Computed values

Within r²SCAN, the F-43m phase of AlP with Be-for-Al substitution at 6.25% of the Al positions (doping level 1.5×10²¹ cm⁻³) (periodic array of neutral dopants, at the undoped r2SCAN lattice, site symmetry -43m) (remark: not checked against measurements) is found to have a mean nearest-neighbor distance of Be of 2.239 Å, a displacement of Be from the lattice site of 0.00 Å and a mean nearest-neighbor distance of the replaced atom in the undoped host of 2.372 Å. GaAlAs2 (P-4m2) with Be on 3.12% of the Ga sites (3.4×10²⁰ cm⁻³) (ordered alloy, periodic array of neutral dopants, at the undoped r2SCAN lattice, site symmetry -42m) was studied in r²SCAN (remark: not checked against measurements), where its mean nearest-neighbor distance of Be equals 2.305 Å, its displacement of Be from the lattice site equals 0.00 Å and its mean nearest-neighbor distance of the replaced atom in the undoped host equals 2.460 Å.